Computed values

Compound	System	Theory	Remark	Result
amorphous In-Ga-Zn-O (In:Ga:Zn = 1:2:1)	Ga atom (bonded to 4 O; 2.87 Å from the defect) at an O vacancy (charge +2; the missing O was bonded to 2 Ga and 1 Zn; nearest metals Zn at 2.1 Å, Ga at 2.3 Å, Ga at 2.9 Å, Ga at 3.0 Å and Zn at 3.7 Å)	LAK on r²SCAN geometries	such values missed their lab check; a learned potential made the glass; the sign means little, as η is near 1	C_Q(⁷¹Ga) 21.0 MHz
amorphous Ga-Zn mixed oxide with a molar Ga-to-Zn ratio of 1:1	Ga atom (bonded to 4 O; 3.41 Å from the defect) at interstitial H (charge -1; as H on metal; nearest metals Ga at 1.6 Å, Ga at 2.5 Å, Zn at 2.7 Å, Ga at 2.8 Å and Zn at 3.0 Å)	r²SCAN	such values missed their lab check; a learned potential made the glass; usually not the lowest form at this charge; includes a lasting rearrangement of the glass	C_Q(⁷¹Ga) 20.1 MHz; η<sub>Q</sub> 0.31